## monoclinic Al4PAsSb2 [Cm, no. 8]
PBEsol results
enthalpy of formation: -0.3 eV/atom

## rhombohedral Ir4P4TeS3 [R3, no. 146]
PBEsol results
hole conductivity effective mass (directional harmonic mean): 0.616 mₑ
Hill shear modulus: 121.2 GPa
VRH-averaged elastic modulus E: 301.9 GPa
highest phonon frequency at q = 0 for the cell used in the calculation: 452.4 cm-1
mixing energy relative to IrPTe and IrPS in the P213 structure: 74.06 meV atom⁻¹
Hill-averaged Poisson ratio: 0.246

## NiAs-type PtSn [P63/mmc, no. 194]
AM05 results
lowest Γ-point phonon frequency excluding acoustic modes (imaginary reported as negative): 77.54 cm-1

## LuSi2TaO8 [I-4m2]
PBEsol results
electron effective mass m*: 1.80 mₑ